Calculated properties

Compound, Symmetry, Case, Functional, Remark, Result
"Sr single atom + V_S(top) + V_S(bottom), nearest pair, in free-standing 1T-HfS2 monolayer", -, at the transition state for passing through, r2SCAN+rVV10, -, ΔE_def(sheet) 3.12 eV
"hydroxylated bixbyite In2O3(111), OH_br density = 3.4 nm⁻² (br = bridging)", -, "reaction O-H* + O-In(OH)2* → (O)2In(OH)* + H2O (condensation; following O-H* + InMe3 → O-InMe2* + CH4 and then O-InMe2* + H2O → O-InMe(OH)* + CH4 and then O-InMe(OH)* + H2O → O-In(OH)2* + CH4; the grafted In is bonded to one O and one OH of the surface), 1.78 nm² cell", ωB97M-V//r2SCAN+rVV10, not checked against measurements, energy change of reaction to the separated products at the most favorable site identified 1.44 eV
bare AlN(10-10), -, "ordered monolayer of the phosphonic acid C6H6F9O3P (R-PO(OH)2 → RPO3H* + H*, R = 1H,1H,2H,2H-perfluorohexyl, H* on a surface anion), 2.59 molecules per nm², 2 per cell", r2SCAN+rVV10 on rev-vdW-DF2 geometries, "this kind of calculation missed its lab check; such changes were mostly too negative; protons moved, so the layer isn't quite the equation's product", "change in work function after coating, taken as the vacuum-level step with band bending neglected 2.29 eV"
ferroelectric orthorhombic HfO2, -, "complex formed by hafnium-site titanium and interstitial oxygen, charge -1, spin 1/2, about C1 symmetry, nucleus: O with 2 Hf at 2.02 to 2.10 Å and 1 Ti at 2.14 Å, 4.0 Å from the atom with the most spin", r2SCAN on HSE06 geometries, this charge is never the stable one; the electron may be partly the host's own; in a test radical the isotropic part was over 25% off the all-electron value, ¹⁷O isotropic hyperfine coupling constant -8.14 MHz; ¹⁷O anisotropic hfi parameter (A∥ − a)/2 -7.30 MHz
Ni, Fm-3m, "I–vacancy complex, ferromagnetic, I next to 12 Ni, including the vacancy's formation, I taken from I2 gas", r2SCAN on rescaled RPBE geometries, not checked against measurements; this functional tends to overestimate metals' moments, E_sol (no ZPE) 3.01 eV; solution energy including RPBE zero-point energy 3.02 eV
extra O atom at an interstitial site near the amorphous HfO2/amorphous Al2O3 interface, -, "4.4 Å into the amorphous HfO2 from interface 2, bonded to 1 Hf + 2 O at charge +2, bonded to 3 Hf at charge -2, Fermi level at the VBM of amorphous HfO2, against O2 molecules", r²SCAN, one site in one model; not converged with the cell's size; not checked against measurements, defect formation energy in charge state -1 1.52 eV; defect formation energy in charge state -2 1.57 eV
breakdown of CNH2 already adsorbed on Co/Si-terminated CoSi2(110) into NH2* and adsorbed C, -, -, optB88-vdW//rev-vdW-DF2, not checked against measurements, energy of reaction with all species adsorbed separately -0.34 eV
MoSi2, I4/mmm, "vacancy-mediated migration of hafnium, on Mo's site, paired with a vacancy of Mo, rich limits set by the pure elements or spontaneous vacancies, ignoring other compounds", optB86b-vdW on r2SCAN geometries, the same calculation in r2SCAN missed its lab check; may not be converged with the cell's size; an upper bound; diffusion in real samples may be far faster, "activation energy of diffusion with equilibrium vacancies, Mo-rich 9.31 eV; activation energy of diffusion with equilibrium vacancies, Si-rich 7.93 eV"
O vacancy near the monoclinic-HfO2(001)/amorphous-SiO2 interface, -, 6.2 Å into the amorphous SiO2 from interface 1, HISS, one site in one model; one charge is only metastable; includes a wider rearrangement of the stack; the same calculation in HSE06 missed its lab check, +2/+1 transition energy with respect to the valence-band top of monoclinic HfO2 6.97 eV
MgO, -, "complex formed by magnesium-site aluminum and interstitial hydrogen, charge +1, spin 1/2, about Cs symmetry, nucleus: O with 1 Al at 1.89 Å, 1 H at 1.98 Å and 5 Mg at 2.07 to 2.43 Å, 1.98 Å from the atom with the most spin", r2SCAN on HSE06 geometries, this charge is never the stable one; in a test radical the isotropic part was over 25% off the all-electron value, ¹⁷O isotropic hyperfine coupling constant -91.2 MHz; ¹⁷O anisotropic hfi parameter (A∥ − a)/2 -17.1 MHz
O(2×1)/Mo(110) with threefold-hollow adsorption at θ_O = 0.5, -, "Hf atom (in C13H17HfO; bonded to O and 10 C, and to O of the surface) of reacted Hf(MeCp)2Me(OMe) (split into C13H17HfO (on Mo and O) and CH3 (on Mo)), coverage 0.55 per nm²", PBEsol ΔSCF on r2SCAN+rVV10 geometries, "its lab check passed, but had no case like this; its calibration, in a metal, may not carry over; other products may be lower; less sure for a transition metal in a compound", "binding energy of the Hf 4f7/2 photoemission line (zero at the Fermi level, calibrated using one measured line) 15.92 eV"
GaP, -, "gallium-site mercury, charge 0, spin 1/2, about Cs symmetry, nucleus: P with 4 Ga at 2.36 Å, 7.84 Å from the atom with the most spin, mean of 2 alike", HSE, probably depends on the cell's size; sensitive to the k-mesh; the isotropic part lacks core polarization, ³¹P Fermi contact hyperfine constant 7.84 MHz; ³¹P anisotropic hyperfine coupling constant b (A∥ = a + 2b) 9.53 MHz
adsorbate-free hexagonal La2O3(0001) surface, -, "reaction La* + 3 CH3COOH(g) → La vacancy holding 3 H + La(CH3COO)3(g) at a top La atom (originally bonded to 6 O), 1.20 nm² cell", RPBE//r2SCAN+rVV10, r2SCAN+rVV10 missed its lab check on which materials etch, overall reaction energy per atom removed -1.79 eV
pristine NiSi(010) in the Pnma setting with b as the smallest lattice parameter, -, "Co atom (bonded to 4 C and Co) of intact adsorbed dicobalt hexacarbonyl tert-butylacetylene, coverage 0.44 per nm²", PBEsol ΔSCF on r2SCAN+rVV10 geometries, "its lab check passed, but had no case like this; the thin slab distorts; the surface is metastable, as it has a lower form; partly dissociated, with a bond stretched by over 18%; its calibration, in a metal, may not carry over; a bond of the surface opens; less sure for a transition metal in a compound", "binding energy of the Co 2p3/2 photoemission line (zero at the Fermi level, calibrated using one measured line) 779.78 eV"
amorphous In-Ga-Zn oxide (In:Ga:Zn = 1:3:2), -, "O atom (bonded to 2 Ga and 1 Zn; 3.83 Å from the defect) at an O vacancy with one H 3.9 Å away (charge -1; as H on metal; the missing O was bonded to 1 Ga and 3 Zn; the metals nearest to the vacant site are Ga at 1.6 Å, Zn at 1.6 Å, Ga at 2.0 Å, Ga at 3.2 Å and Ga at 3.3 Å)", r²SCAN, "such values missed their lab check; a learned potential made the glass; it may ionize in a larger cell; metals trap two of the electrons, and in HSE06 such forms are almost never as stable as charge +1", ¹⁷O C_Q 4.86 MHz; quadrupole asymmetry parameter η 0.70
C, Fd-3m, "Ni on C's site, charge +2, no free-carrier scattering, 1e20 defects/cm³", HSE06 (partly with r2SCAN force constants) + T-matrix and Boltzmann transport, "the same calculation in r2SCAN missed its lab check on dopants that give free carriers; from a small supercell, whose images affect the defect strongly", phonon thermal conductivity kph at room temperature for a Casimir length of 20 nm 64.4 W/(m·K); phonon thermal conductivity kph at room temperature for a Casimir length of 100 nm 179 W/(m·K); phonon thermal conductivity kph at room temperature for a Casimir length of 1000 nm 357 W/(m·K)